BaSrZrO<sub>4</sub> (space group I4mm) by r²SCAN shifted to the HSE06 gap -> energy at which direct absorption first reaches 1 per micrometre 5.48 eV, calculated absorption threshold measured from the band-gap energy 0.78 eV, energy at which direct absorption first reaches 10 per micrometre 5.79 eV, α at 589 nm (direct transitions only) 0.00 per μm, theoretical maximum power conversion efficiency of a 0.5 μm thick solar cell from direct absorption 0.0 %
La2WO6 (space group P212121) by r²SCAN shifted to the HSE06 gap -> energy at which direct absorption first reaches 1 per micrometre 4.88 eV, calculated absorption threshold measured from the band-gap energy 0.03 eV, energy at which direct absorption first reaches 10 per micrometre 5.29 eV, α at 589 nm (direct transitions only) 0.00 per μm, theoretical maximum power conversion efficiency of a 0.5 μm thick solar cell from direct absorption 0.0 %